Computed values

compound  system  theory  remark  electron affinity [eV]
ordered W0.5Mo0.5Te2  isolated sheet, ε_biax = +2% in plane  optB86b-vdW  -  4.08
Li3Ga2FeS6  isolated sheet  hybrid DFT (HSE06)  not the ground state  5.20
CaCl2  isolated sheet, uniaxial strain of -1.5% in the sheet plane, transverse to the shortest primitive vector  r²SCAN+D3(BJ)  -  2.20
WMo3SSe7  sheet  DFT (r2SCAN)  doubtful  4.09
InS  isolated sheet, ε_biax = +6% in plane  DFT-PBE  -  5.32
In6Se5S  isolated sheet, ε_biax = -1.2% in plane  DFT-PBEsol  -  4.26
In2GaSe2S  isolated sheet, uniaxial Δa/a0 = +1.5%, with a the shortest lattice vector  DFT-PBEsol  -  4.52
ScTeCl  isolated sheet, uniaxial strain of +1.2% in the sheet plane, transverse to the shortest primitive vector  DFT (r2SCAN)  -  4.89
CuI  isolated sheet  DFT-PBEsol  -  2.65
GeSb2Te4  isolated sheet  rev-vdW-DF2  doubtful  4.41
ZrNBr  isolated sheet, ε_biax = +2% in plane  DFT-PBEsol  -  4.73
ZnH2O2  sheet  MS2  -  1.35
BiSbSeTe2  sheet, +1.5% uniaxial strain in its plane, at right angles to a shortest lattice vector  PBE0@PBE  -  4.18
AlSe  isolated sheet, uniaxial Δa/a0 = -0.75%, with a the shortest lattice vector  DFT (r2SCAN)  -  3.37
MoO2Br2  isolated sheet, ε_biax = -0.5% in plane  HSE06@PBE  -  5.10
BiSb5Te9  sheet, +1% uniaxial strain along a shortest lattice vector  DFT-PBE  -  4.47
SbI3  isolated sheet, ε_biax = +1.6% in plane  HSE06@PBE  -  3.84
AsSbSTe2  isolated sheet  DFT-PBEsol  doubtful: the k-points may have missed a band edge, or a crossing of bands  4.87
TeO2  sheet  PBEsol+SOC  -  3.69
AuBr  isolated sheet, uniaxial strain of +6% in the sheet plane, transverse to the shortest primitive vector  WC  -  3.22
ordered WTe1.5S0.5  isolated sheet  DFT (LDA)  doubtful  3.49
Sb2SeTe2  sheet, +1.2% biaxial strain in its plane  DFT-PBE  -  4.56
HfSnSeS3  isolated sheet, uniaxial strain of -0.8% in the sheet plane, transverse to the shortest primitive vector  hybrid DFT (HSE06)  -  6.04
CdCl2  sheet, +3% uniaxial strain in its plane, at right angles to a shortest lattice vector, other dimensions held  hybrid DFT (HSE06)  -  3.64
WMoSe3Te  isolated sheet, uniaxial strain of +1.5% in the sheet plane, transverse to the shortest primitive vector  HSE06@PBE  doubtful  3.67
GaTe  isolated sheet, ε_biax = -0.5% in plane  DFT (LDA)  -  3.55
SnSb2Te4  isolated sheet, ε_biax = +1.5% in plane  DFT-PBEsol  -  4.53
SnSe  isolated sheet  revPBE  -  3.20
SnSe2  sheet  hybrid DFT (HSE06)  -  5.02
SnAsSe3  isolated sheet, in-plane uniaxial ε = +4.8%, ⊥ shortest lattice translation, other dimensions kept constant  DFT (LDA)  -  4.88
W2MoTe2SSe3  sheet, -0.75% biaxial strain in its plane  DFT-PBE  doubtful  3.48
SnPt2SSe5  sheet, +1% uniaxial strain in its plane, at right angles to a shortest lattice vector  DFT-PBE  doubtful: the k-points may have missed a band edge, or a crossing of bands  4.57